First-principles data

| crystal | space group | case | method | result |
|---|---|---|---|---|
| La₄RuCu₂Au | Pmm2 | - | GGA-PBEsol | formation enthalpy -0.30 eV per atom |
| LiNb₂O₄ | Pnnm | neutral V_O center (4-fold site), periodic cell with 28 atoms | GGA-PBEsol | density of states N(E) averaged over approximately EF ± 0.4 eV 0.491 states/eV per atom |
| Cs₂Fe₄Sb₃P | Amm2 | - | PET-OMat-S (machine-learned potential) | bulk modulus B0 31 GPa |
| Ta₈Nb₂C₅ | P1̄ | - | r2SCAN+SOC | density of states N(E) averaged over approximately EF ± 0.4 eV 0.248 states/eV per atom |